{"compound": "rhombohedral BaSbO3", "space_group": "R-3", "method": "r2SCAN meta-GGA", "V/N [Å³/atom]": 15.3}
{"compound": "BaCa3Zn4Ge4", "space_group": "C2/m", "method": "r2SCAN meta-GGA", "wavenumber of the lowest-lying optical phonon at the Brillouin zone centre (negative if imaginary) [cm^-1]": 62.85}
{"compound": "orthorhombic tungsten tantalum niobium carbide (W2TaNbC4)", "space_group": "Pmmm", "method": "PET-OMAD-S (machine-learned potential)", "remark": "without LO-TO splitting", "highest phonon wavenumber at q = 0 (without LO–TO splitting) [cm^-1]": 691}
{"compound": "tetragonal ordered PbSe0.25Te0.75", "space_group": "P4/mmm", "system": "+1.5% biaxial strain in the (110) plane", "method": "HSE06 hybrid DFT", "ε_⊥ (normal to the (110) plane) [%]": -0.194}
{"compound": "monoclinic BaBeGeO4", "space_group": "Cm", "method": "MACE-MPA-0 (machine-learned potential)", "wavenumber of the lowest-lying optical phonon at the Brillouin zone centre (negative if imaginary) [cm^-1]": -29.40}
{"compound": "tetragonal intermetallic TaCu3", "space_group": "P4/mmm", "method": "EAM (force field)", "remark": "doubtful", "V/N [Å³/atom]": 12.5}
{"compound": "sinoite (disilicon dinitride oxide)", "system": "+1.5% biaxial strain in the (001) plane", "method": "r2SCAN meta-GGA", "wavenumber of the lowest-lying optical phonon at the Brillouin zone centre (negative if imaginary) [cm^-1]": 186.7, "average κ_L at 300 K [W/(m·K)]": 105.6, "directionally averaged lattice thermal conductivity at 300 K without isotope scattering [W/(m·K)]": 107.6}
{"compound": "rhombohedral InGa4PAs4", "space_group": "R3m", "system": "at 1 GPa", "method": "HSE06 hybrid DFT", "unit cell dimension a [Å]": 4.025, "c lattice constant [Å]": 49.52, "density [g/cm3]": 5.193, "mean nearest-neighbour distance [Å]": 2.439, "minimum distance from In to its nearest neighbors [Å]": 2.548, "maximum first-shell In–neighbour separation r_max [Å]": 2.620}
{"compound": "Ba2CdSbO6", "space_group": "Fm-3m", "method": "DFT (PBEsol)", "VRH Poisson's ratio": 0.286, "polycrystalline longitudinal sound velocity [km/s]": 4.876, "transverse acoustic velocity v_T in polycrystalline form [km/s]": 2.670, "Debye temperature derived from elastic moduli [K]": 362.2}
{"compound": "TiMoVCrC2", "space_group": "P4mm", "method": "HSEsol", "remark": "without LO-TO splitting", "highest phonon wavenumber at q = 0 (without LO–TO splitting) [cm^-1]": 757}
{"compound": "beta-V2N", "space_group": "P-31m", "method": "r2SCAN meta-GGA", "wavenumber of the lowest-lying optical phonon at the Brillouin zone centre (negative if imaginary) [cm^-1]": 202.2}
{"compound": "tetragonal intermetallic VAu", "space_group": "P4/nmm", "method": "r2SCAN meta-GGA", "electronic DOS in a window of about ±0.2 eV centered on the Fermi energy [states/eV per atom]": 0.597, "average electron speed at the Fermi level [10⁵ m/s]": 3.930, "spin polarization near the Fermi level [%]": 28.04, "maximum site-projected spin moment [μ_B]": 0.834}